Si, substitutional tin dopant paired with a substitutional tellurium dopant (Sn_Si–Te_Si), M_tot = 1 μ_B at q = +1, M_tot = 0 μ_B at q = 0 | HSE06 (remark: depends on the cell's size; such values missed their lab check) | relaxation energy in charge state +1, from the equilibrium geometry of charge state 0 0.01 eV | Huang–Rhys S of the final charge state +1 after a vertical transition at the geometry of charge state 0 0.53 | effective phonon energy ħΩ in charge state +1, along the +1/0 configuration coordinate 28 meV | relaxation energy in charge state 0, from the equilibrium geometry of charge state +1 0.01 eV | Huang–Rhys S of the final charge state 0 after a vertical transition at the geometry of charge state +1 0.49 | effective phonon energy ħΩ in charge state 0, along the +1/0 configuration coordinate 26 meV
GaN(0001), with OH on three in four of the top Ga atoms and H2O on the rest, adsorbed product of the step O-H* + SiH3(NiPr2) → O-SiH3* + HNiPr2, coverage 0.95 per nm² | r²SCAN on r²SCAN+rVV10 geometries (remark: the slab has an unscreened polarization field; the surface is metastable, as it has a lower form; the product may have lower forms) | adsorption-induced vacuum level shift ΔE_vac (relative to the surface without adsorbate) 0.11 eV
(0001)-oriented wurtzite-type Al0.67Sc0.33N between Ru(0001) electrodes at zero bias, 8 cation planes thick, ordered alloy with zigzag chains of the rarer cation, hcp Ru strained to fit the film, abrupt single-domain model, with 1/3 N added for each outermost cation at its top interface, polarized toward the top interface | RPBE on r²SCAN+rVV10 geometries (remark: not checked against measurements) | ΔΦBn (top interface, vs. stoichiometric interface) 0.14 eV
Sn-doped monoclinic ZrO2 (P21/c) with 6.25% of cation sites substituted, epitaxial constraint: polar phase (001), biaxial strain -2%, orientation of lowest energy for this phase, 1 SQS, Zr30Sn2O64 | r²SCAN+rVV10 | monoclinic angle 97.7 deg | volume per cation 34.04 Å³ | mean biaxial stress (tension positive) -9.0 GPa
amorphous Al2O3 with a surface OH density of 7.2 nm⁻², N atom (bonded to 2 C and W, and to Al of the surface) of intact adsorbed W(NtBu)2(NMe2)2, θ = 0.45 nm⁻² | r²SCAN ΔSCF on r²SCAN+rVV10 geometries (remark: not checked against measurements; one small patch, and a learned potential made the glass; the surface is metastable, as it has a lower form; at best metastable, as a reacted form is lower) | ΔBE N 1s (ref. N bonded to 2 C and W in gaseous W(NtBu)2(NMe2)2) 0.23 eV | initial-state part of the N 1s shift (relative to N bonded to 2 C and W in gaseous W(NtBu)2(NMe2)2) 0.74 eV | final-state (screening) part of the N 1s shift (relative to N bonded to 2 C and W in gaseous W(NtBu)2(NMe2)2) -0.51 eV
breaking of the Mo-O bond in a cluster model of MoO3, MoO2(OH)-OMoO2OH, on reaction with HF2⁻ in the aqueous phase, pathway other than the lowest located, new ligand first coordinates at the metal center, 3 additional waters treated explicitly, 1 molar etchant | ωB97M-V/SMD//B3LYP-D4 (remark: this method missed its lab check; the metal has fewer neighbors than in many solids, so may react far more easily than its film; the metal may hold too few waters; ωB97M-V's barriers on metals are below measured ones; forms with a further bridge, which can be much lower, were left out) | largest free energy barrier at 25 °C measured from the reactants or any preceding minimum 26.0 kJ mol⁻¹
gaseous ZnCl(NC4H8), name: chloro(pyrrolidino)zinc | binary-encounter-Bethe (BEB) theory on Hartree-Fock orbitals with an ωB97M-V threshold (remark: this method missed its lab check) | maximum total ionisation cross section by electron impact 17.6 Å²
Sc_Si in C54-TiSi2(131) (Si/Ti termination, site depth 2.8 Å), crystal axes a, b, c in order of increasing length | BEEF-vdW on rescaled rev-vdW-DF2 geometries (remark: the same calculation in rev-vdW-DF2 missed its lab check on pure metals) | reaction energy ΔE for host + Sc(s) → Sc-substituted host + Si(s) 0.98 eV | ΔE_seg (this site minus the equivalent site at 4.6 Å depth) -0.08 eV
elementary step AlH3Cl* → AlH3* + Cl* at the Al/Ru-terminated (110) surface of RuAl | rev-vdW-DF2 (remark: this method puts whole depositions too far uphill) | reaction energy at infinite separation of the adsorbed species -0.35 eV
MgZn7Se8 in F-43m, interstitial Si, an ordered alloy | HSE06 | shortest Si–Se bond length, q = +2 2.55 Å | shortest Si–Zn bond length, q = 0 2.27 Å
CF2 adsorbed on the α-quartz SiO2(0001) surface bearing 9.7 F atoms per nm², molecular adsorption, coverage 0.70 nm⁻² | HSE06-D3//r²SCAN+rVV10 (remark: not checked against measurements; at best metastable, as a reacted form is lower in r2SCAN+rVV10) | Ead (negative values indicate attraction to the surface) -0.19 eV
a-In–Ga–Zn–O with cation ratio In:Ga:Zn = 2:3:1, Ga atom (bonded to 4 O; 3.41 Å from the defect) at interstitial H (charge +1; as a hydroxyl; nearest metals Ga at 2.4 Å, Ga at 2.6 Å, In at 2.7 Å, Ga at 2.8 Å and Ga at 3.0 Å) | LAK on r²SCAN geometries (remark: such values missed their lab check; a learned potential made the glass) | C_Q(⁷¹Ga) -19.7 MHz